{"formula": "reaction Ir(EtCp)(chd)* → Ir(cyclo[CH2CHCHCHCHCH])(EtCp)* + H* on Ir(100)", "case": "chd: 1,3-cyclohexadiene", "xc": "harmonic transition-state theory on RPBE//rev-vdW-DF2", "remark": "an adsorbate's ring lies on the surface, and has nearly left its metal", "log10(k_rev/s⁻¹) at 300 °C, per site at unit coverages": -13.6}